Computed values

formula  case  method  remark  barrier to hop into a neighbouring Zr vacancy [eV]
Ga-for-Zr substitution in amorphous ZrB2  site-averaged  RPBE on r2SCAN geometries  not checked against measurements; a learned potential made the glass; only 2 sites gave a value; sites were chosen for an easy hop of the host's atom  0.33